Computed values

HSE06 predicts that Al$_7$N$_3$P$_3$As (Imm2, no. 44) (in the Ga$_7$N$_3$P$_3$As lattice) has a computed VBM–CBM gap of 0.72 eV.
optB88-vdW gives C$_8$H$_{10}$N$_2$ (P2$_1$/c, no. 14) (at 4 GPa) a computed VBM–CBM gap of 5.69 eV.
HSE06 predicts that NiTe2O6F2 (P-3) has a computed VBM–CBM gap of 2.38 eV.
r2SCAN+D3(BJ) predicts that PtNb$_2$Se$_6$ (C2/m, no. 12) ((010) plane strained biaxially by +1.6%, remaining dimensions unchanged) has a computed VBM–CBM gap of 0.00 eV.
HSE12s predicts that Ti$_2$Ru$_7$ (Fmmm, no. 69) has a computed VBM–CBM gap of 0.00 eV.
OFR2 predicts that Rb2SnCl4I2 (I4/mmm) has a computed VBM–CBM gap of 1.38 eV.
HSE06 predicts that Zr$_3$TaCr$_8$ (R3m, no. 160) has a computed VBM–CBM gap of 0.00 eV.
revPBE0 gives TeSe (P1, no. 1) (+1% uniaxial deformation along [100]) (remark: doubtful: the step to a band edge, which was taken from another method's bands, may not hold here) a computed VBM–CBM gap of 1.84 eV. When unstrained Se0.5Te0.5 (alloy, P3121) is measured, the optical gap is 0.75 eV (approximate, nominal composition, optical absorption).